DFT results

gaseous Pd(CO), name: carbonylpalladium / r2SCAN-D4//ωB97X-D3(BJ) (remark: not checked against measurements) / first vertical ionization energy 8.74 eV / IE_ad 8.76 eV / electron affinity at the fixed neutral geometry 0.64 eV / electron affinity (adiabatic) 0.69 eV / negative-ion vertical detachment energy 0.66 eV
gaseous ClNO2, name: nitryl chloride / PBE0-D3(BJ)//ωB97X-D3(BJ) (remark: not checked against measurements) / first vertical ionization energy 12.09 eV / adiabatic ionization energy (cation is a weakly bound complex of fragments) 10.95 eV / electron affinity at the fixed neutral geometry 0.56 eV / AEA to a markedly elongated anion structure 2.55 eV / vertical detachment energy of the anion (strongly elongated geometry) 3.81 eV
gaseous MoO2HCl, name: chlorohydridodioxomolybdenum / ωB97M-V//ωB97X-D3(BJ) (remark: not checked against measurements) / first vertical ionization energy 12.04 eV / adiabatic ionisation energy to the rearranged cation 8.74 eV / electron affinity at the fixed neutral geometry 2.01 eV / electron affinity (adiabatic) 2.59 eV / negative-ion vertical detachment energy 3.04 eV
gaseous AlCl2(OH), name: dichloro(hydroxo)aluminium / PBE0-D3(BJ)//ωB97X-D3(BJ) (remark: not checked against measurements) / first vertical ionization energy 11.48 eV / IE_ad 11.01 eV / electron affinity (adiabatic) 1.01 eV / negative-ion vertical detachment energy 2.30 eV
gaseous SiCl3(OtBu), name: (tert-butoxy)trichlorosilane / B2GP-PLYP-D3(BJ)//ωB97X-D3(BJ) (remark: not checked against measurements) / first vertical ionization energy 10.87 eV / IE_ad 9.90 eV / electron affinity (adiabatic) 0.20 eV / negative-ion vertical detachment energy 2.47 eV
gaseous butyrolactone, name: γ-butyrolactone / B2GP-PLYP-D3(BJ)//ωB97X-D3(BJ) / first vertical ionization energy 10.36 eV / IE_ad 9.99 eV
gaseous SH(OEt), name: ethoxohydridosulfur / PBE0-D3(BJ)//ωB97X-D3(BJ) (remark: not checked against measurements) / first vertical ionization energy 9.30 eV / IE_ad 8.54 eV / electron affinity (adiabatic) 0.38 eV / negative-ion vertical detachment energy 2.35 eV
gaseous AlMe2(NSi2H6), name: (disilylamido)dimethylaluminium / ωB97M-V//ωB97X-D3(BJ) / first vertical ionization energy 9.59 eV
gaseous TeO, name: tellurium monoxide / r2SCAN-D4//ωB97X-D3(BJ) (remark: not checked against measurements) / first vertical ionization energy 9.42 eV / IE_ad 9.46 eV / electron affinity at the fixed neutral geometry 1.48 eV / negative-ion vertical detachment energy 1.63 eV
gaseous AlH(NEtMe), name: (ethylmethylamido)hydridoaluminium / CCSD(T)//ωB97X-D3(BJ) (remark: not checked against measurements) / first vertical ionization energy 7.31 eV / IE_ad 6.25 eV / electron affinity at the fixed neutral geometry 0.64 eV / electron affinity (adiabatic) 1.13 eV / negative-ion vertical detachment energy 1.38 eV
gaseous Ti(SH)3, name: tris(sulfanyl)titanium / ωB97M-V//ωB97X-D3(BJ) (remark: not checked against measurements; unsure, as CCSD(T) disagrees) / first vertical ionization energy 8.36 eV / IE_ad 8.00 eV
gaseous AlCl(NH2), name: amidochloroaluminium / r2SCAN-D4//ωB97X-D3(BJ) (remark: not checked against measurements) / first vertical ionization energy 8.43 eV / IE_ad 7.43 eV / electron affinity at the fixed neutral geometry 1.07 eV / electron affinity (adiabatic) 1.49 eV / negative-ion vertical detachment energy 1.93 eV
gaseous AlF(OH), name: fluoro(hydroxo)aluminium / ωB97M-V//ωB97X-D3(BJ) (remark: not checked against measurements) / first vertical ionization energy 8.74 eV / IE_ad 7.83 eV / electron affinity at the fixed neutral geometry 1.48 eV / electron affinity (adiabatic) 1.75 eV / negative-ion vertical detachment energy 2.02 eV
gaseous Ru(OH), name: hydroxoruthenium / ωB97M-V//ωB97X-D3(BJ) (remark: not checked against measurements) / first vertical ionization energy 7.80 eV / IE_ad 7.68 eV
gaseous tBuF, name: tert-butyl fluoride / PBE0-D3(BJ)//ωB97X-D3(BJ) / first vertical ionization energy 11.25 eV / IE_ad 10.25 eV
gaseous AlCl(OH), name: chloro(hydroxo)aluminium / PBE0-D3(BJ)//ωB97X-D3(BJ) (remark: not checked against measurements) / first vertical ionization energy 8.62 eV / IE_ad 7.68 eV / electron affinity at the fixed neutral geometry 1.38 eV / electron affinity (adiabatic) 1.85 eV / negative-ion vertical detachment energy 2.41 eV
gaseous BF2(NH2), name: aminodifluoroborane / r2SCAN-D4//ωB97X-D3(BJ) (remark: this method's mean absolute error is over its lab check's limit) / first vertical ionization energy 11.26 eV
gaseous BF(NH2), name: amidofluoroboron / CCSD(T)//ωB97X-D3(BJ) (remark: not checked against measurements) / first vertical ionization energy 8.83 eV / IE_ad 7.20 eV / electron affinity at the fixed neutral geometry 0.29 eV / electron affinity (adiabatic) 0.47 eV / negative-ion vertical detachment energy 0.75 eV
gaseous Si(OMe)3(OiPr), name: isopropoxytrimethoxysilane / ωB97M-V//ωB97X-D3(BJ) (remark: not checked against measurements) / first vertical ionization energy 10.19 eV / IE_ad 9.30 eV
gaseous Ti(C5Me5)(OMe)2, name: dimethoxo(pentamethylcyclopentadienyl)titanium / B2GP-PLYP-D3(BJ)//ωB97X-D3(BJ) (remark: not checked against measurements) / first vertical ionization energy 5.73 eV / IE_ad 5.62 eV
gaseous Mo(NtBu)(NMe2), name: (tert-butylimido)(dimethylamido)molybdenum / PBE0-D3(BJ)//ωB97X-D3(BJ) (remark: not checked against measurements; an electronic state is unsure) / first vertical ionization energy 6.89 eV
gaseous HfF3, name: hafnium trifluoride / r2SCAN-D4//ωB97X-D3(BJ) (remark: not checked against measurements) / first vertical ionization energy 8.49 eV / IE_ad 8.05 eV / electron affinity at the fixed neutral geometry 1.04 eV / electron affinity (adiabatic) 1.02 eV / negative-ion vertical detachment energy 1.13 eV
gaseous ZnH(SiMe3), name: hydrido(trimethylsilyl)zinc / B2GP-PLYP-D3(BJ)//ωB97X-D3(BJ) (remark: not checked against measurements) / first vertical ionization energy 8.53 eV / IE_ad 7.92 eV
gaseous CuCl, name: copper monochloride / ωB97M-V//ωB97X-D3(BJ) / first vertical ionization energy 10.04 eV
gaseous PdS, name: palladium monosulfide / ωB97M-V//ωB97X-D3(BJ) (remark: not checked against measurements) / first vertical ionization energy 8.43 eV / IE_ad 8.42 eV / electron affinity at the fixed neutral geometry 1.86 eV / electron affinity (adiabatic) 1.89 eV / negative-ion vertical detachment energy 1.90 eV
gaseous AlH2, name: aluminium dihydride / PBE0-D3(BJ)//ωB97X-D3(BJ) (remark: not checked against measurements) / first vertical ionization energy 7.99 eV / electron affinity at the fixed neutral geometry 0.64 eV / electron affinity (adiabatic) 0.99 eV / negative-ion vertical detachment energy 1.25 eV
gaseous BFI2, name: fluorodiiodoborane / CCSD(T)//ωB97X-D3(BJ) / first vertical ionization energy 9.71 eV
gaseous SnClI, name: chloroiodotin / ωB97M-V//ωB97X-D3(BJ) (remark: not checked against measurements) / first vertical ionization energy 9.37 eV / IE_ad 9.17 eV / electron affinity (adiabatic) 1.79 eV
gaseous SbCl2I, name: dichloroiodoantimony / PBE0-D3(BJ)//ωB97X-D3(BJ) (remark: not checked against measurements) / first vertical ionization energy 9.63 eV / IE_ad 9.50 eV / electron affinity (adiabatic) 2.06 eV
gaseous GeCl3(OSiH3), name: trichloro(siloxy)germane / B2GP-PLYP-D3(BJ)//ωB97X-D3(BJ) (remark: not checked against measurements) / first vertical ionization energy 11.70 eV / electron affinity at the fixed neutral geometry 0.27 eV / electron affinity (adiabatic) 1.70 eV / negative-ion vertical detachment energy 3.52 eV
gaseous GeH2(py), name: dihydrido(pyridine)germanium / CCSD(T)//ωB97X-D3(BJ) (remark: not checked against measurements) / first vertical ionization energy 7.56 eV / IE_ad 6.81 eV / electron affinity at the fixed neutral geometry 0.21 eV / electron affinity (adiabatic) 0.62 eV / negative-ion vertical detachment energy 0.77 eV
gaseous CrBr3, name: chromium tribromide / ωB97M-V//ωB97X-D3(BJ) (remark: not checked against measurements; spin-contaminated) / first vertical ionization energy 10.13 eV